| Compound | Space group | Case | Theory | Remark | Result |
|---|---|---|---|---|---|
| B4 zinc oxide | - | O self-interstitial, charge +1, spin 1/2, about C1 symmetry, nucleus: Zn with 4 O at 1.91 to 2.07 Å, 2.07 Å from the atom with the most spin, mean of 2 alike | HSE | - | eQV_zz/h (⁶⁷Zn) 39.6 MHz; quadrupolar asymmetry parameter ηQ 0.10; Voronoi atomic spin population ρ 0.006 electrons; s-orbital spin population in the atom's PAW sphere -0.002 electrons; p-orbital spin population in the atom's PAW sphere 0.001 electrons; d contribution to the site's PAW-sphere spin magnetisation 0.007 electrons |
| Ti grown pseudomorphically on Ru(0001) | - | - | rev-vdW-DF2 | the same calculation in r2SCAN+rVV10 missed its lab check on wetting | per-atom energy of deposited monolayer 1 relative to the unstrained bulk metal (negative if the film wets the substrate) -0.33 eV; formation energy per atom of monolayer 2 relative to the unstrained bulk metal 0.07 eV; formation energy per atom of monolayer 3 relative to the unstrained bulk metal 0.16 eV; formation energy of the first monolayer per unit area, from the bulk metal and the bare substrate -0.84 J/m2; Eb(1 ML) = (E_slab + N E_atom − EML/slab)/N 5.72 eV; energy of the substrate-capped first monolayer relative to the uncapped overlayer, per film atom -0.37 eV |
| amorphous InGaZnO4 (cooled at 3 K/ps) | - | O atom (bonded to 1 In, 1 Ga and 1 Zn; 2.89 Å from the defect) at an O vacancy (charge +2; the missing O was bonded to 1 In, 1 Ga and 2 Zn; nearest metals Zn at 2.2 Å, In at 2.5 Å, Ga at 2.7 Å, Zn at 3.0 Å and In at 3.5 Å) | r²SCAN | such values missed their lab check; a learned potential made the glass; includes a lasting rearrangement of the glass; the sign means little, as η is near 1 | oxygen-17 quadrupolar coupling C_Q 5.13 MHz; ηQ 0.93 |
| (10-11)[1-210] symmetric tilt GB in hcp Ru | - | - | r²SCAN + Landauer transport | this method missed its lab check | AR 0.284 fΩ m²; mean electron reflectivity 31.5 %; G/A (Landauer) 1.112 ×10¹⁵ S/m² |
| gaseous InBr3(py)⁻ | - | doublet, anion of: tribromo(pyridine)indium | ωB97X-D3(BJ) | - | distance from the indium centre to a ligand bromine atom 2.500 Å; distance between In and N 2.089 Å; minimum bond angle θ(Br–In–Br) 109 degrees; maximum Br-In-Br angle 113 degrees; smallest ∠(Br–In–N) 107 degrees; max. bond angle Br-In-N 111 degrees |
| gas-phase dissociative electron attachment e⁻ + SnMe2(tBu) → SnMe(tBu) + CH3⁻ | - | - | B2GP-PLYP-D3(BJ)//ωB97X-D3(BJ) | not checked against measurements | thermochemical reaction threshold ΔE(0 K) 1.70 eV |
| cobalt disilicide (CoSi2) | Fm-3m | Ti diffusion by exchange with a vacancy, Co-site substitutional–vacancy pair, vacancy also on the Co site | RPBE on r²SCAN geometries | not checked against measurements | solute–vacancy binding energy (positive = attractive) 1.22 eV |
| an isolated pair of neutral Ag and Re atoms | - | lowest electronic state found, spin-unrestricted | scalar-relativistic r²SCAN | - | S² expectation value at an internuclear distance of 0.4 Å 6.01; S² expectation value at an internuclear distance of 0.45 Å 2.10; S² expectation value at an internuclear distance of 0.5 Å 2.02; S² expectation value at an internuclear distance of 0.6 Å 6.01; S² expectation value at an internuclear distance of 0.7 Å 2.02; S² expectation value at an internuclear distance of 0.8 Å 2.03 |
| InCl2(H2O)-SbH2 + H2O2 reaction in water (In–Sb bond oxidation, cluster model of InSb) | - | multistep oxidation in 1 M etchant with 3 extra explicit solvent waters | ωB97M-V/SMD//B3LYP-D4 | this method missed its lab check; in ωB97M-V/SMD it lies below a neighboring minimum, so is no barrier from that side; the vibrations don't confirm a saddle; includes the metal's uptake of water; the metal may hold too few waters | ΔG‡ for In-Sb bond cleavage via TS3 measured from the separated reactants at 25 °C -246.1 kJ mol⁻¹ |
| reaction Ni(Cp)* + H* → Ni* + CpH* on Al/Ni-terminated NiAl(110) | - | - | rev-vdW-DF2 | this method missed its lab check; the saddle is only one stage's, and another may be higher; DFT didn't follow the whole path | barrier height from the separately adsorbed reactants 2.56 eV |
| substitutional Cl on Ru sites at the RuAl(110)/TaN(0001) interface (WC-type TaN, Ta-terminated) | - | 1 solute per 1.51 nm², 6:10 surface unit cell match, twist angle 24.7°, TaN strain 1.6% and -0.5% | r²SCAN | not checked against measurements; an idealized interface, with no sites tried inside the TaN; the host has moments that may be an artifact; the conductor would break within itself first | E_seg at the TaN fracture surface vs. a bulk RuAl substitutional site (negative = bound) -5.91 eV |
| ferroelectric o-phase (Pca21) HfO2 (001) layer between two grounded Ir (111) contacts | - | 8-cation-layer monodomain film, abrupt interfaces, face-centered cubic iridium strained to match, cubic fluorite as the polarization reference | self-consistent HSE06 on r²SCAN+rVV10 geometries | not checked against measurements; the electrode is strained by up to 6.4%; a hybrid is unreliable in the metal | out-of-plane internal field E_int in the film (positive if parallel to the polarization) -0.1 MV/cm |
| gas-phase dissociation AlMe(NH2)2 → Al(NH2)2 + CH3 | - | - | PBE0-D3(BJ)//ωB97X-D3(BJ) | not checked against measurements | bond strength (BDE, 0 K) 3.49 eV |
| copper (Cu) | Fm-3m | Ru impurity on the (111) surface, Ru dopant occupying a step-edge Cu lattice site, one dopant per 7.6 Å step length, non-reconstructed (332) vicinal slab, 11.7 Å terraces, close-packed B-step with a triangular microfacet | RPBE on rescaled PBEsol geometries | relaxed with another moment than this method's | Ru magnetic moment 1.2 Bohr magnetons |
| ordered inverse spinel zinc orthostannate | P4122 | Ag-for-Sn substitution, optimal growth conditions for doping, Ag at 0 eV and Sn at -3.41 eV on a chemical-potential scale where the pure elements are 0 | r²SCAN with HSE06 band edges | not checked against measurements | E_f(q = +1, EF = E_VBM) 1.69 eV; E_f(q = 0, EF = E_VBM) 2.96 eV; E_f(q = -1, EF = E_VBM) 4.86 eV; E_f(q = -2, EF = E_VBM) 7.81 eV; formation energy with the Fermi level at midgap 2.96 eV |
| interstitial H in amorphous In-Zn oxide (In:Zn = 2:1) | - | 168-atom sample no. 7 | DD-PBE0 | a learned potential made the glass; not checked against measurements | charge transition level ε(+1/-1) below the CBM using the lowest-energy site of each charge state (-1 state restricted to the hydride) -0.91 eV; thermodynamic (+1/-1) level measured downwards from the conduction band minimum, with the site optimized separately for each charge state -0.60 eV |
| TiCl4 on hydroxylated β-Ga2O3(010) with 5.8 μ1-OH and 5.8 bridging OH per nm² | - | undissociated, 0.73 molecules/nm² | RPA+rSE@PBEsol//r²SCAN+rVV10 | not checked against measurements | adsorption energy, defined as E(adsorbate/surface) − E(surface) − E(free adsorbate) -1.99 eV |
| alpha-alumina | R-3c | Er-for-Al substitution, neutral defects, 1 × 10²⁰ cm⁻³, directionally averaged | PBEsol (partly with r²SCAN force constants) + T-matrix and Boltzmann transport | the same calculation in r2SCAN missed its lab check; may not be converged in the phonon mesh | κL at 200 K 36.9 W/m-K; κL at 400 K 18.8 W/m-K; κL at 600 K 13.1 W/m-K |
| amorphous In-Ga-Zn oxide (In:Ga:Zn = 1:2:1) | - | O atom (bonded to 3 Ga; 2.44 Å from the defect) at interstitial H (charge -1; as H on metal; nearest metals Zn at 1.5 Å, Ga at 2.1 Å, In at 3.3 Å, Zn at 3.4 Å and Ga at 3.5 Å) | r²SCAN | not checked against measurements; a learned potential made the glass; usually not the lowest form at this charge; includes a lasting rearrangement of the glass; without the cell's charged background, about 0.2 eV higher per unit of positive charge; with the core hole its sign may differ | initial-state oxygen 1s core-electron binding energy minus its mean value in the film without defects 0.56 eV; initial-state ΔBE(O 1s) vs. the same atom without the defect 0.41 eV |
| anatase TiO2 | I41/amd | F on O's site next to interstitial H, charge +2, atom: F with 3 Ti at 2.07 to 2.22 Å and 2 O at 2.48 Å, part of the defect | r²SCAN ΔSCF | such values missed their lab check, which had only other elements | F 1s XPS chemical shift vs. F on the O site (q = +1) 0.02 eV; F 1s initial-state CLS vs. F_O (q = +1) 0.03 eV; core-hole screening contribution to the F 1s binding-energy shift with respect to substitutional F_O with charge +1 -0.01 eV |
| rutile SnO2 | P42/mnm | interstitial N | DD-RSH-CAM | - | nearest-neighbour N–O distance, charge state +3 1.22 Å; nearest-neighbour N–O distance, charge state +2 1.30 Å; nearest-neighbour N–O distance, charge state +1 1.18 Å; nearest-neighbour N–O distance, charge state 0 1.31 Å |
| gas-phase reaction SnCl3(NEt2) → SnCl3(NHEt) + C2H4 | - | - | ωB97M-V//PBE0-D3(BJ) | not checked against measurements | HTS − H_reactants at 298 K, single step 290.4 kJ mol⁻¹; Gibbs free energy of activation at 298 K and 1 bar (one step) 289 kJ mol⁻¹; Gibbs free energy of activation at 500 K and 1 bar (one step) 289 kJ mol⁻¹; Gibbs free energy of activation at 700 K and 1 bar (one step) 289 kJ mol⁻¹ |
| Li2AgAl | F-43m | - | GGA-PBEsol | not checked against measurements | (ħω_p)² 58.6 eV² |
| single Ir atom on free-standing monolayer 1H-MoS2 with one S of the top layer substituted by O | - | - | RPBE on r²SCAN+rVV10 geometries | the same calculation in r2SCAN+rVV10 missed its lab check; a lower state that displaces an atom of the sheet isn't counted | E_bind at the most favourable binding site, free-atom reference, positive when bound 2.47 eV; lowest-energy-site energy with respect to an adatom on the pristine monolayer -0.02 eV |
| short-circuited TiN(111)/Pca2_1-Hf0.5Zr0.5O2(001)/TiN(111) heterostructure with each electrode terminated by its Ti plane | - | 8 cation planes thick, ordered alloy, rock-salt TiN strained to fit the film, abrupt single-domain model, polarization counted from cubic fluorite, with 1 O added for each outermost cation at its top interface, polarized away from the top interface, planes counted from the interface that the polarization points away from | r²SCAN+rVV10 | not checked against measurements; the film became distorted at an interface | LDOS at EF (cation plane 1) 0.023 per eV per cation; LDOS at EF (cation plane 2) 0.0014 per eV per cation; LDOS at EF (cation plane 3) 0.00011 per eV per cation; LDOS at EF (cation plane 4) 5.1e-05 per eV per cation; LDOS at EF (cation plane 5) 0.00050 per eV per cation; LDOS at EF (cation plane 6) 0.0075 per eV per cation |
| Ir(111)-(2×2)-O (θ = 1/4, fcc sites) | - | N atom (bonded to 3 Ir of the surface) of adsorbed atomic N, surface concentration Γ = 0.98 nm⁻² | PBEsol ΔSCF on r²SCAN+rVV10 geometries | not checked against measurements | N 1s chemical shift from nitrogen bonded to 3 H in the free NH3 molecule, vacuum-referenced by adding the adsorbate-free surface's work function -2.35 eV |
| Ta4N3 | I4/mmm | Ni-for-Ta substitution, ordered alloy, lowest-energy inequivalent site, rich limits from the pure elements or spontaneous vacancy formation, competing phases ignored | optB86b-vdW on r²SCAN geometries | not checked against measurements | solution energy of Ni under Ta-rich conditions, relative to bulk Ni 1.28 eV; solution energy of Ni under N-rich conditions, relative to bulk Ni 0.48 eV |
| two-atom system of uncharged Zr and Pd in free space | - | zero of energy at infinitely separated atoms, lowest electronic state obtained | scalar-relativistic PBE0 | not checked against measurements | V(r = 0.3 Å) 10872.7 eV; V(r = 0.35 Å) 7433.2 eV; V(r = 0.4 Å) 5218.0 eV; V(r = 0.45 Å) 3669.7 eV; V(r = 0.5 Å) 2663.1 eV; V(r = 0.6 Å) 1513.9 eV |
| monoclinic hafnium oxide | P21/c | complex of a F-for-O substitution and a vacancy on the Hf sublattice, charge -3, on the O site with 3 Hf at 2.04 to 2.14 Å, atom: F with 2 Hf at 2.06 to 2.16 Å and 2 O at 2.49 to 2.67 Å, part of the defect | PBEsol ΔSCF on r²SCAN geometries | such values missed their lab check, which had only other elements | F 1s XPS chemical shift vs. F on the O site (q = +1) -1.90 eV |
| the gas-phase dissociation GaH2(AsH3) → GaH(AsH3) + H | - | - | CCSD(T)//ωB97X-D3(BJ) | not checked against measurements | bond strength (BDE, 0 K) 1.83 eV |
| amorphous In-Ga-Zn oxide (In:Ga:Zn = 3:1:2) | - | O atom (bonded to 2 In and 2 Zn at 1.92 to 2.23 Å), defect-free, quenched sample 2 | HSE06 on r²SCAN geometries | such values missed their lab check; a learned potential made the glass | oxygen-17 quadrupolar coupling C_Q -1.87 MHz |
| otherwise H-terminated 4H-SiC(000-1) with bilayer steps | - | reaction SiH3* + H* → SiH2* + H2(g) (elimination from an adsorbed fragment; the group's H leaves with the other site's H, and its Si atom bonds to that site) at an atom of a step's edge and a top atom bonded to it (Si-SiH3 and C-H), 2.62 nm² slab cell | transition-state theory on RPBE//r²SCAN+rVV10 | not checked against measurements | base-10 logarithm of the barrier-crossing rate constant in s⁻¹ at 1100 °C 0.0; base-10 logarithm of the barrier-crossing rate constant in s⁻¹ at 1350 °C 2.0; base-10 logarithm of the barrier-crossing rate constant in s⁻¹ at 1600 °C 3.5 |